DD-RSH-CAM run on quartz-type GeO2, Pd substitutional on Ge (remark: a further charge may be stable) finished: lowest stable charge = -4 e
rev-vdW-DF2//r2SCAN+rVV10 run on (NH2 + H)/AlN(10-10) (1 NH2 per top Al site, 1 H per top N site), etch step *NH + HCl(g) → Cl (held as an anion, near the surface but with no covalent bond to it) + *NH-H (HCl splitting its H-Cl bond), simulation cell of 0.93 nm² (remark: not checked against measurements; other bonds change too) finished: reaction energy (from the separated reactants to the product) = -1.43 eV
r2SCAN+rVV10 run on LiF(100), top Li atom (originally bonded to 5 F) carrying 1 DME (DME = 1,2-dimethoxyethane), surface area of 1.18 nm² per cell finished: Bader charge of the Li atom = 0.92 e, total Bader charge of the ligands = -0.01 e, outward displacement of the Li atom = 0.21 Å, length of the Li atom's shortest bond to the surface = 2.00 Å, number of the Li atom's remaining bonds to the surface = 5
PBEsol on r2SCAN geometries run on AuAl2 (Fm-3m), dissolved Cd, rich limits set by the pure elements or spontaneous vacancies, ignoring other compounds (remark: the same calculation in r2SCAN missed its lab check) finished: equilibrium activation energy of diffusion by Al vacancies, from its most stable site (Au-rich) = 2.16 eV, equilibrium activation energy of diffusion by Al vacancies, from its most stable site (Al-rich) = 2.83 eV
DD-PBE0 on HSE06 geometries run on 4H-SiC, H–Ti complex (H_{i}–Ti_{Si}), 4H polytype, charge 0, spin 1/2, on the quasi-cubic site of Si, about Cs symmetry, nucleus: Si with 4 C at 1.88 to 1.91 Å, 3.39 Å from the atom with the most spin (remark: this charge is never the stable one; the isotropic part lacks core polarization) finished: isotropic ²⁹Si hyperfine coupling a = -15.5 MHz, axial ²⁹Si hyperfine coupling b (A∥ = a + 2b) = -0.98 MHz
dielectric-dependent range-separated hybrid r2SCAN run on an adatom of vanadium on free-standing monolayer 2H-WS2 (remark: a charge is only barely stable; such values missed their lab check) finished: transition level above valence band (+2/+1) = 0.13 eV, transition level below conduction band (+2/+1) = 2.79 eV, transition level relative to the vacuum level (+2/+1) = -6.30 eV
r2SCAN molecular dynamics run on initially bare Si(100), with buckled dimers (p(2×2)), after adding 13.5 F per nm², one impact of a neutral 25 eV Kr atom, incident along the normal, on a line that passes 0.72 Å from F 1.0 Å above the top and 1.81 Å from Si 0.2 Å below the top, slab at 0 K, depths below the host's highest atom, negative above it (remark: the total energy wasn't well conserved; one trajectory, not a mean) finished: gain in potential energy (at 1.3 fs) = -0.01 eV, gain in potential energy (at 9.8 fs) = 0.11 eV, gain in potential energy (at 18.5 fs) = 1.34 eV, gain in potential energy (at 27.7 fs) = 5.77 eV, gain in potential energy (at 29.8 fs) = 6.53 eV, gain in potential energy (at 40.2 fs) = 5.49 eV
HSE06 hybrid DFT run on Mg3CdTe4 (P-43m, cubic), C in an interstitial position, ordered alloy, elemental reference states for all atomic chemical potentials (remark: a lower state may be missing; not checked against measurements) finished: formation energy with Fermi level in mid gap = 5.42 eV, most stable charge with Fermi level in mid gap = 0.00 e, formation energy with Fermi level at valence band top (charge +3) = 4.03 eV, formation energy with Fermi level at valence band top (charge +2) = 4.26 eV, formation energy with Fermi level at valence band top (charge +1) = 4.49 eV, formation energy with Fermi level at valence band top (charge 0) = 5.42 eV
r2SCAN meta-GGA run on a-GaZnO (Ga:Zn = 2:1), Ga atom (neighbours O at 1.80, 1.84, 1.87 and 1.88 Å; nearest metal Ga at 2.93 Å; 2.28 Å from the defect) at interstitial H (charge +1; as a hydroxyl; nearest metals Ga at 2.3 Å, Ga at 2.4 Å, Ga at 2.6 Å, Ga at 3.3 Å and Ga at 3.3 Å) (remark: such values missed their lab check; a learned potential made the glass) finished: quadrupole coupling C_Q of ⁷¹Ga = -16.9 MHz, field-gradient asymmetry η = 0.83
PBEsol on HSE06 geometries run on HfO2 (Pca2_1, orthorhombic), W substitutional on Hf, charge -1, spin 3/2, about C1 symmetry, nucleus: Hf with 7 O at 2.05 to 2.27 Å, 3.4 Å from the atom with the most spin (remark: hardly checked against measurements for such a metal; the electron may be partly the host's own; the isotropic part lacks core polarization) finished: isotropic ¹⁷⁷Hf hyperfine coupling a = 8.59 MHz, axial ¹⁷⁷Hf hyperfine coupling b (A∥ = a + 2b) = 0.23 MHz
rev-vdW-DF2 on r2SCAN+rVV10 geometries run on GeSe (amorphous), one Ar atom, lowest-energy interstitial site of one cell, centre 2.75 Å from the nearest pristine host atom, shortest contact with the host Ar···Ge 3.24 Å (remark: not checked against measurements; a learned potential made the glass) finished: solution energy (from the free gas, negative if bound) = 0.33 eV
DFT (PBEsol) run on a 5-atom Au cluster on β-Si3N4(10-10) with 4.5 NH2 and 4.5 NH per nm², lowest form found, unreacted with the surface (remark: the same calculation in r2SCAN+rVV10 missed its lab check) finished: energy per atom relative to the bulk metal = 1.15 eV, binding energy per atom against free atoms (positive if bound) = 2.58 eV, energy to split into adsorbed clusters of 3 and 2 atoms = 0.29 eV
r2SCAN ΔSCF on HSE06 geometries run on Al2O3 on GaN(0001), N atom (bonded to 4 Ga at 1.89 to 1.96 Å; 3.4 Å from the defect's centre; 1.6 Å into the GaN from the interface at the Ga face (0001) of GaN) at an N vacancy with added F (charge 0; 0.4 Å into the GaN from the interface at the Ga face (0001) of GaN) in a stack (remark: atoms' shifts narrowly missed their lab check; one small model of the interface; the glass has partly ordered) finished: core-level N 1s binding-energy shift (relative to the same atom without the defect) = 0.28 eV
rev-vdW-DF2 run on P diffusion toward the bulk at the Ir(100) surface, 1.7 P atoms/nm², from the lowest-energy site within 2.15 Å below the surface to the lowest-energy site at a depth of 2.15–4.3 Å (remark: not checked against measurements; the real surface reconstructs, unlike this one; a host atom moved far off its site; the saddle leads to a state with a displaced host atom) finished: rate prefactor (300 °C) = 4.5e+12 s⁻¹
r2SCAN meta-GGA run on a-InGaO (In:Ga = 1:2), O atom (bonded to 3 In and 1 Ga; 2.67 Å from the defect) at an O vacancy (charge 0; the missing O was bonded to 1 In and 2 Ga; nearest metals Ga at 1.5 Å, In at 1.5 Å, Ga at 2.5 Å, Ga at 3.3 Å and In at 3.4 Å) (remark: not checked against measurements; a learned potential made the glass; with the core hole its sign may differ) finished: initial-state O 1s binding-energy shift (relative to its element's mean in the defect-free film) = -0.31 eV, initial-state O 1s binding-energy shift (relative to the same atom without the defect) = -0.15 eV
HISS run on Si dangling bond (backed by three O) with added OH near the interface of SiO2 on Si(001) (model 2), a-SiO2 side of interface 1, d = 2.6 Å (remark: one site in one model; its depth differs with its charge; the site was built around H, so may be tight; a lower structure may be missing; not checked against measurements) finished: binding energy (positive if bound) relative to a free OH radical (Fermi level at the VBM of Si) = 5.98 eV
HSE06 on r2SCAN geometries run on amorphous In-Ga-Zn-O (In:Ga:Zn = 1:4:1), O atom (bonded to 2 In and 2 Ga; 3.73 Å from the defect) at interstitial H (charge -1; as H on metal; nearest metals Ga at 1.7 Å, Ga at 1.8 Å, Ga at 2.6 Å, Zn at 2.7 Å and In at 3.1 Å) (remark: such values missed their lab check; a learned potential made the glass; usually not the lowest form at this charge) finished: quadrupole coupling C_Q of ¹⁷O = -2.86 MHz
r2SCAN+rVV10 run on InGaZnO4 (amorphous), reaction Ga-O + NH3 → Ga-NH2 + H-O of one molecule with one Ga-O bond, local geometry of one site picked for a low-energy final state: 1.85 Å bond from the attacked Ga (5 O ligands) to the leaving O (bound to 1 Ga and 2 In, angles to the bond 97° and 150°) (remark: a learned potential made the glass; other bonds change too; includes a lasting rearrangement of the glass) finished: zero-point correction to the energy of the molecule beside the bond before it reacts (relative to the free gas and the empty glass) = 0.13 eV
harmonic transition-state theory on optB88-vdW//rev-vdW-DF2 run on reaction Al(dmap)* → Al* + dmap* on Al-terminated Ni2Al3(10-11), dmap: 1-dimethylamino-2-propoxide (remark: the same calculation in rev-vdW-DF2 missed its lab check on barriers; DFT didn't follow the whole path) finished: log10 of the forward rate constant in s⁻¹ (200 °C) = 5.8, log10 of the forward rate constant in s⁻¹ (300 °C) = 7.1, log10 of the forward rate constant in s⁻¹ (400 °C) = 7.9, log10 of the backward rate constant in s⁻¹ (300 °C, per site at unit coverages) = 4.1
DFT (PBEsol) run on hydroxylated MgO(111) with 13.1 bridging OH groups per nm², band of the C-H stretch of CH3 bonded to N (the highest in wavenumber of 3 such; 3 modes per cell) at the reacting site after the step O-H* + Hf(NMe2)4 → O-Hf(NMe2)3* + HNMe2, in-plane cell area of 0.9 nm² (remark: not checked against measurements; the product may have lower forms) finished: infrared intensity (per cell, field normal to the surface) = 6.8 km/mol
r2SCAN+rVV10//rev-vdW-DF2 run on elementary step SiH3CH3* → CH3* + SiH3* on the Si-terminated tetragonal MoSi2(112) slab bearing 4.0 N(CH3)2 species per nm², in-plane cell area 1.24 nm² (remark: the same calculation in rev-vdW-DF2 missed its lab check on clean surfaces' barriers; an adsorbed state may be short-lived; the barrier may be too low, as DFT didn't follow the whole path) finished: reverse activation barrier from the separately adsorbed products = 2.25 eV
CCSD(T)//ωB97X-D3(BJ) run on the gas-phase protolysis WH2(CH3)4 + H2 → WH3(CH3)3 + CH4 (remark: the same calculation in ωB97M-V missed its lab check on transition metals' reaction enthalpies) finished: reaction enthalpy at 298 K = -69.6 kJ/mol
r2SCAN-D4//ωB97X-D3(BJ) run on gaseous MoCl3(NCMe)⁻, triplet, rearranged, anion of: (acetonitrile)trichloromolybdenum (remark: the singlet is spin-contaminated, so the true gap may differ much) finished: electronic energy of the singlet relative to the triplet = 0.21 eV
r2SCAN meta-GGA run on Sb substituting for Si at the (211) twin boundary in C11b WSi2, substituting for Si 3.4 Å from the boundary plane, one solute atom per 0.85 nm² (remark: not checked against measurements) finished: segregation energy from a substitutional site in bulk WSi2 (negative if bound) = 0.08 eV
r2SCAN+rVV10 run on Pd5 cluster adsorbed on clean NiAl(110), lowest-energy isomer identified, without surface reaction (remark: this method missed its lab check) finished: binding energy per atom against isolated adatoms (positive if bound) = 0.18 eV, binding energy per atom against free atoms (positive if bound) = 4.40 eV, energy to split into adsorbed clusters of 3 and 2 atoms = 0.54 eV
PBEsol with a finer k-mesh on r2SCAN+rVV10 geometries run on MFM capacitor at V = 0 (film: Pca21 Hf0.5Zr0.5O2 (001), both electrodes: TaN (111) with Ta termination), 8 cation planes thick, ordered alloy, rock-salt TaN strained to fit the film, abrupt single-domain model, polarization counted from cubic fluorite, with 1 O removed for each outermost cation at its top interface (remark: not checked against measurements; an electrode reconstructed) finished: energy difference between the polarities (polarized up minus down) = 0.13 J/m²
r2SCAN+rVV10 run on OH adsorbed on α-cristobalite SiO2(101) with 4.9 Si-H per nm², adsorbed as the whole molecule, 0.61 per square nanometre (remark: at best metastable, as a reacted form is lower in r2SCAN+rVV10) finished: deformation energy of the surface = 0.01 eV, deformation energy of the adsorbate = 0.00 eV, interaction energy of the deformed adsorbate and surface = -0.15 eV, nonlocal dispersion term of the adsorption energy = -0.06 eV, zero-point energy change on adsorption = 0.03 eV, highest harmonic wavenumber of the adsorbate = 3674 cm-1
DD-RSH-CAM run on HfSiO4 (I41/amd), interstitial Ti (remark: a lower state may be missing; a charge may not be stable; the carriers may be the host's own; a further charge may be stable; this method missed its lab check) finished: lowest stable charge = -3 e
r2SCAN meta-GGA run on ZrC (Fm-3m, cubic), vacancy-assisted Os migration, substitutional on the Zr site, paired with V_Zr finished: Bader charge of Os (in the lowest state) = 0.35 e, magnetic moment of Os (in the lowest state) = 0 μB, relaxation volume (in the lowest state) = -8.8 Å³, shortest Os-C distance (in the lowest state) = 2.03 Å
r2SCAN+rVV10 run on amorphous SiBCN with 8% H (modelled as Si28B24N54C8H10), reaction Si-C + CH3OH → Si-OCH3 + H-C of one molecule with one Si-C bond, at one 1.81 Å bond picked as typical, with the attacked Si bonded to 2 N and 2 C, and the leaving C to 2 B and 2 Si at angles of 81°, 104° and 132° to the bond, with the molecule beside it, before it reacts (remark: the glass is a bond-switching model) finished: distance from the attacked Si to the leaving C = 1.81 Å, distance from the attacked Si to the molecule's O = 5.25 Å, distance from the molecule's O to the transferred H = 0.97 Å, distance from the leaving C to the transferred H = 5.64 Å
LAK on r2SCAN geometries run on amorphous In-Ga-Zn oxide (In:Ga:Zn = 5:1:6), O atom (bonded to 1 In and 3 Zn; 3.82 Å from the defect) at an O vacancy holding one H (charge -1; as H on metal; the missing O was bonded to 2 In and 2 Zn; nearest metals Zn at 1.8 Å, In at 1.9 Å, In at 1.9 Å, Zn at 2.5 Å and Zn at 3.1 Å) (remark: such values missed their lab check; a learned potential made the glass; the structure isn't a minimum in HSE06; metals trap two of the electrons, and in HSE06 such forms are almost never as stable as charge +1; the sign means little, as η is near 1) finished: quadrupole coupling C_Q of ¹⁷O = -0.90 MHz
r2SCAN meta-GGA run on Y interstitial in a-Ta3N5, net charge +3, mean of per-cell minimum-energy sites (remark: a learned potential made the glass) finished: Bader charge of Y = 2.16 e, net spin moment = 0.0 μB